First-principles data

DFT-HSE06 run on monoclinic zirconium dioxide in No. 14, complex formed by fluorine in an interstitial position and substitutional gallium on the zirconium site (remark: the host may rearrange around F_i(0); F_i can rearrange into a lower defect) finished: binding energy (positive if they attract) (Ga_Zr(0) + F_i(0) → Ga_Zr–F_i(0)) = 2.23 eV
DFT-r2SCAN run on tetragonal tin monoxide, complex formed by substitutional yttrium on the tin site and substitutional gallium on the tin site finished: binding energy (positive if they attract) (Ga_Sn(-1) + Y_Sn(+1) → Ga_Sn–Y_Sn(0)) = 0.40 eV
DFT-HSE06 run on ferroelectric orthorhombic hafnia, complex formed by a missing hafnium atom and substitutional fluorine on the oxygen site (remark: F_O–v_Hf can rearrange into a lower defect; v_Hf can rearrange into a lower defect) finished: binding energy (positive if they attract) (F_O(+1) + v_Hf(-2) → F_O–v_Hf(-1)) = 1.20 eV
DFT-HSE06 run on HfZrO4 (HZO) in No. 7, complex formed by substitutional tungsten on the hafnium site and substitutional fluorine on the oxygen site, chemically ordered alloy finished: binding energy (positive if they attract) (Fermi level at the host's own trapped hole's level) = -0.41 eV, binding energy (positive if they attract) (Fermi level at mid-gap) = -0.41 eV, binding energy (positive if they attract) (between neutral defects) = 0.85 eV
DFT-r2SCAN run on zinc-blende GaP in F-43m, N on P's site next to a vacancy of Ga (remark: N_P–v_Ga can rearrange into a lower defect; v_Ga can rearrange into a lower defect) finished: binding energy (positive if they attract) (N_P(0) + v_Ga(0) → N_P–v_Ga(0)) = 0.17 eV, binding energy (positive if they attract) (N_P(0) + v_Ga(-1) → N_P–v_Ga(-1)) = 0.43 eV, binding energy (positive if they attract) (N_P(0) + v_Ga(-2) → N_P–v_Ga(-2)) = 0.46 eV, binding energy (positive if they attract) (N_P(0) + v_Ga(-3) → N_P–v_Ga(-3)) = 0.51 eV
DFT-r2SCAN run on low quartz (silica), complex formed by substitutional nitrogen on the oxygen site and substitutional magnesium on the silicon site (remark: Mg_Si–N_O can rearrange into a lower defect; the host may rearrange around Mg_Si(0)) finished: binding energy (positive if they attract) (Mg_Si(0) + N_O(+1) → Mg_Si–N_O(+1)) = 3.39 eV, binding energy (positive if they attract) (Mg_Si(0) + N_O(0) → Mg_Si–N_O(0)) = 2.37 eV
DFT-HSE06 run on diamond cubic Si in Fd-3m, Zn on Si's site next to interstitial Co finished: binding energy (positive if they attract) (Zn_Si(0) + Co_i(+1) → Zn_Si–Co_i(+1)) = 0.80 eV, binding energy (positive if they attract) (Zn_Si(-1) + Co_i(+1) → Zn_Si–Co_i(0)) = 1.04 eV, binding energy (positive if they attract) (Zn_Si(-2) + Co_i(+1) → Zn_Si–Co_i(-1)) = 1.29 eV
DFT-HSE06 run on β-gallium(III) oxide, complex formed by a missing oxygen atom and substitutional nitrogen on the oxygen site finished: binding energy (positive if they attract) (N_O(+1) + v_O(+2) → N_O–v_O(+3)) = -0.47 eV, binding energy (positive if they attract) (N_O(0) + v_O(+2) → N_O–v_O(+2)) = 0.11 eV, binding energy (positive if they attract) (N_O(-1) + v_O(+2) → N_O–v_O(+1)) = 1.17 eV, binding energy (positive if they attract) (N_O(-1) + v_O(0) → N_O–v_O(-1)) = 0.28 eV
DFT-HSE06 run on 4H-SiC in P63mc, Ge on Si's site next to Mg on Si's site finished: binding energy (positive if they attract) (Fermi level at the valence band's top) = -0.04 eV, binding energy (positive if they attract) (Fermi level at mid-gap) = -0.10 eV, binding energy (positive if they attract) (Fermi level at the conduction band's bottom) = -0.10 eV, binding energy (positive if they attract) (between neutral defects) = -0.05 eV
DFT-HSE06 run on InGaZnO4 (IGZO) in No. 10, complex formed by a missing indium atom and substitutional tin on the indium site, chemically ordered alloy (remark: the host may rearrange around Sn_In–v_In(+1); the host may rearrange around v_In(0)) finished: binding energy (positive if they attract) (Sn_In(+1) + v_In(0) → Sn_In–v_In(+1)) = 0.24 eV
DFT-HSE06 run on bixbyite indium(III) oxide in No. 206, complex formed by hydrogen in an interstitial position and substitutional zirconium on the indium site finished: binding energy (positive if they attract) (Fermi level at the host's own trapped hole's level) = -0.32 eV, binding energy (positive if they attract) (Fermi level at mid-gap) = -0.32 eV, binding energy (positive if they attract) (Fermi level at the conduction band's bottom) = -0.32 eV, binding energy (positive if they attract) (between neutral defects) = -0.32 eV
DFT-HSE06 run on beta-silicon nitride in No. 176, complex formed by substitutional magnesium on the silicon site and substitutional carbon on the nitrogen site (remark: C_N–Mg_Si can rearrange into a lower defect) finished: binding energy (positive if they attract) (C_N(+1) + Mg_Si(0) + h⁺ → C_N–Mg_Si(+2)) = 1.43 eV, binding energy (positive if they attract) (C_N(+1) + Mg_Si(0) → C_N–Mg_Si(+1)) = 1.13 eV, binding energy (positive if they attract) (C_N(+1) + Mg_Si(-1) → C_N–Mg_Si(0)) = 1.06 eV, binding energy (positive if they attract) (C_N(0) + Mg_Si(-1) → C_N–Mg_Si(-1)) = 0.59 eV, binding energy (positive if they attract) (C_N(0) + Mg_Si(-2) → C_N–Mg_Si(-2)) = -0.72 eV, binding energy (positive if they attract) (C_N(-1) + Mg_Si(-2) → C_N–Mg_Si(-3)) = -2.06 eV